DFT results

a collision-limit estimate on ωB97M(2)//PBE0-D3(BJ) run on the gas-phase reaction [In(OMe)3]2 → 2 In(OMe)3 (remark: not checked against measurements) finished: log10 of the upper limit to the high-pressure-limit rate constant (s⁻¹) at 200 °C = -5.8, log10 of the upper limit to the high-pressure-limit rate constant (s⁻¹) at 300 °C = -1.5, log10 of the upper limit to the high-pressure-limit rate constant (s⁻¹) at 400 °C = 1.5